1. ordered In0.5Al0.5As (P3m1), biaxially strained by -1% in the (11-20) plane: r2SCAN softest optical mode frequency at q = 0 (negative if unstable) 55.66 cm⁻¹
2. PbSnS2 (P21/m): evGW@r²SCAN calculated minimum direct band gap 1.128 eV